Calculations on ordered Hf0.5Ti0.5WSi2 (space group Pm, no. 6) with PBEsol yield a ΔHf of -0.46 eV/atom.
With rVV10, we obtain for ordered HfS1.5Te0.5 (space group P3m1, no. 156) a ΔHf of -1.45 eV/atom.